Simulation summary

HSE06 gives TiAgZnGa in Pmmm a calculated bandgap energy of 0.00 eV.
r2SCAN+rVV10 gives FeIr$_3$ in P2/m a magnetization M of 0.00 μ_B/atom.
PBEsol gives In$_2$Ga$_3$As$_2$Sb$_3$ in R3m a V/N of 28.5 Å3/atom.
TASK gives MgCdO$_2$ in Pmmn a m$_e$* of 0.31 m_e.
G0W0+BSE predicts that BaScF$_5$ in P4/mmm (at the lattice parameters of BaYF$_5$) has a binding energy of the lowest Q = 0 exciton of 1.508 eV, a first bright exciton energy E$_X$ of 7.240 eV and a real part of the complex refractive index at 589 nm with excitonic effects of 1.660.
PET-OMat-S (machine-learned potential) gives TaRh2Zn in I4/mmm an elastic modulus C$_{44}$ of 103.8 GPa, a Poisson's ratio from the Hill-averaged bulk and shear moduli of 0.333, a speed of sound (longitudinal, polycrystalline) of 5.027 km/s, a polycrystalline shear wave velocity of 2.518 km/s and an elastic Debye temperature θ$_D$ of 341.9 K.
Stillinger-Weber (force field) predicts that Cd$_6$Zn$_2$SSe$_7$ in P3m1 has an elastic modulus C$_{44}$ of 26.82 GPa, a Poisson's ratio from the Hill-averaged bulk and shear moduli of 0.270, a speed of sound (longitudinal, polycrystalline) of 4.236 km/s, a polycrystalline shear wave velocity of 2.378 km/s and an elastic Debye temperature θ$_D$ of 266.0 K.
MS0 predicts that Na$_2$PdH$_6$ in Fm$\bar{3}$m (remark: doubtful) has a reciprocal of the direction-averaged inverse hole effective mass of 1.050 m_e.